compound, symmetry, case, theory, remark, result, experimental value
Y2Pd6P3, P31m, -, r2SCAN+D3(BJ)-ATM, -, density of states within about 0.4 eV of the Fermi level 0.408 states/eV per atom, -
Gd2Pd2In, P4/mbm, -, PBEsol+SOC, -, net magnetic moment 2.82 μB/atom, -
Sn7Ge2Si5, Imm2, "Sn-site In (In_{Sn}) (site 6 of 7), substitution level 1/14", DFT-HSE06, doubtful: it includes the strain energy of another functional's geometry, substitution energy 0.13 eV, -
(010)-oriented PbSnSTe surface, Cm, thickness t = 10.7 Å, DFT-PBEsol, -, electron affinity 4.00 eV, -
C, P6/mmm, "2D slab, number of layers: 1", r2SCAN+rVV10, -, mean distance to the nearest neighbour 1.419 Å; height between the outermost atoms 0.000 Å; lattice constant a 2.457 Å, -
MgVI4, P2/m, "2D slab, 2-layer", MS1, -, largest spin moment on one atom 2.652 μB, -
In6TeS3Se2, Cm, -, rev-vdW-DF2, -, computed smallest direct gap 0.316 eV, -
Nb2RhAl3, P63/mmc, "neutral Nb-on-Rh antisite, 36-atom cell", DFT-HSE06, -, density of states within about 0.4 eV of the Fermi level 0.465 states/eV per atom, -
InAlS3, C2/m, "sheet, 1 layer", rVV10, -, formation energy -0.82 eV/atom, -
MnNi5Se8, I-4m2, "Ni-site Cu (Cu_{Ni}) (6-fold site), substitution level 1/10", PBEsol+DMFT, -, largest lasting moment of a d shell in the paramagnet 2.128 μB; largest instantaneous moment of a d shell 2.861 μB, -
(100)-oriented ZrTi2In5 surface, I4/mmm, thickness t = 10.6 Å, HSEsol, doubtful: it includes the strain energy of another functional's geometry, surface energy 1.49 J/m2, -
(001)-oriented ZrPdSn surface, Pnma, thickness t = 11.8 Å, DFT-r2SCAN, -, density of states within about 0.2 eV of the Fermi level 0.718 states/eV per atom, -
Hf2Sn2S5Se3, P3m1, "neutral S vacancy (V_{S}) (site 5 of 5), cell size N_atoms = 48", r2SCAN+D3(BJ)-ATM, "doubtful: the moment doesn't fit the electron count, so bands are partly filled on this k-mesh", net spin moment of the cell 1.543 μB; largest spin moment on one atom 0.167 μB, -
wolframite-type MgWO4, P2/c, "W-site Si (Si_{W}), substitution level 1/4", DFT-PBEsol, doubtful, substitution energy 3.50 eV, -
In3P2As, Pmm2, "As-site S (S_{As}), substitution level 1/4", DFT-r2SCAN, -, computed widest gap near the Fermi level 0.444 eV; computed gap between filled and empty levels 0.000 eV, -
ScHf2NiCu2Al3, Amm2, "(010) surface, 16.7 Å film", r2SCAN+rVV10, -, density of states within about 0.2 eV of the Fermi level 0.608 states/eV per atom, -
(111)-oriented Mn surface, Pm-3n, thickness t = 6.6 Å, MEAM (force field), -, surface energy 1.47 J/m2, -
(110)-oriented BeZnS2 surface, I-42d, thickness t = 3.6 Å, DFT-HSE06, -, surface energy 0.41 J/m2, -
LaBi2Sn3O6Br3, Cm, -, DFT-PBEsol, -, mean electron effective mass 0.53 m_e, -
W4Te3S5, Pm, -, vdW-DF2, doubtful: it includes the strain energy of another functional's geometry, formation energy -0.35 eV/atom, -
stannite Cu2CdSnS4, -, -, HISS, doubtful, computed widest gap near the Fermi level 1.813 eV, "band gap 1.24 eV (stannite, 300 K, direct, average or recommended value)"
Sn3Ge3Si, Imm2, "neutral Si self-interstitial (Si_{i}), relative to the pure elements, supercell of 28 atoms", rev-vdW-DF2, doubtful: it includes the strain energy of another functional's geometry, formation energy 2.08 eV, -
InTe, I4/mcm, "In-site Y (Y_{In}) (4-fold site), substitution level 1/16", DFT-PBEsol, -, substitution energy -2.09 eV, -
(100)-oriented Hf2WTiO8 surface, Imm2, thickness t = 10.0 Å, DFT-HSE06, doubtful: it includes the strain energy of another functional's geometry, surface energy 0.94 J/m2, -
L12 Pt3Sn, -, "Sn-site Sb (Sb_{Sn}), substitution level 1/8", DFT-r2SCAN, -, lattice constant a 4.028 Å; mean distance from the doped site to its 12 nearest neighbours 2.852 Å; change in volume per atom 0.193 %, -
(110)-oriented NbPdSi surface, Pnma, thickness t = 6.5 Å, DFT-r2SCAN, -, density of states within about 0.2 eV of the Fermi level 0.660 states/eV per atom, -
(10-10)-oriented Ti2RuAl3 surface, P6_3/mmc, thickness t = 8.8 Å, HISS+SOC, doubtful: it includes the strain energy of another functional's geometry, surface energy 1.82 J/m2, -
(100)-oriented SrSn2Te3 surface, Immm, thickness t = 9.1 Å, BLYP, -, ionization energy 3.97 eV, -
MgCu9In2, C2/m, "neutral C in an interstitial position (C_{i}), relative to the pure elements, supercell of 36 atoms", DFT-PBEsol, -, formation energy 2.40 eV, -
(11-20)-oriented Mg2Cd3SSe4 surface, R3m, thickness t = 4.2 Å, DFT-r2SCAN, -, surface energy 0.37 J/m2, -
Rh3Pt, Pm-3m, -, DFT-HSE06, -, density of states within about 0.4 eV of the Fermi level 1.058 states/eV per atom, -
La2AuAl7, C222, -, DFT-r2SCAN, -, density of states within about 0.4 eV of the Fermi level 0.322 states/eV per atom, -